Within rev-vdW-DF2//r2SCAN+rVV10, the reaction Al* + F* + H2(g) → AlH* + HF(g) at a top Al atom (originally bonded to 5 F) on amorphous form of AlF3 (1.39 nm² supercell) (remark: not checked against measurements; one site of one small amorphous model) is found to have a reaction energy of the ligand's uptake of 1.66 eV.
The reaction Al* + Hacac(g) → Al(acac)* + H* (on O) at a top Al atom (originally bonded to 3 O) on bare a-Al2O3 slab (1.11 nm² supercell) was studied in rev-vdW-DF2//r2SCAN+rVV10 (remark: not checked against measurements; one patch of a glass that a learned potential made), where its reaction energy of the ligand's uptake equals -2.98 eV.
Within rev-vdW-DF2//r2SCAN+rVV10, the reaction Zr* + F* + Ga(NMe2)3(g) → Zr(NMe2)* + GaF(NMe2)2(g) at a top Zr atom (originally bonded to 6 F) on β-ZrF4 (100) surface (1.54 nm² supercell) (remark: not checked against measurements) is found to have a reaction energy of the ligand's uptake of -0.05 eV.
Within HSE06-D3(BJ)//r2SCAN+rVV10, the reaction GaCl3* + PMe3(g) → GaCl3(PMe3)* at a top Ga atom (originally bonded to 3 O) on bare (010) surface of β-Ga2O3 (1.37 nm² supercell) (remark: not checked against measurements; a state may be metastable; the surface is metastable, as it has a lower form) is found to have a reaction energy of the ligand's uptake of -1.13 eV.
The reaction Hf* + CO(g) → Hf(CO)* at a top Hf atom (originally bonded to 5 F and 1 O) on amorphous HfO2 film surface carrying 6.7 fluorine atoms per nm² (1.19 nm² supercell) was studied in rev-vdW-DF2//r2SCAN+rVV10 (remark: not checked against measurements; a state may be metastable; one patch of a glass that a learned potential made; the surface is metastable, as it has a lower form), where its reaction energy of the ligand's uptake equals -0.20 eV.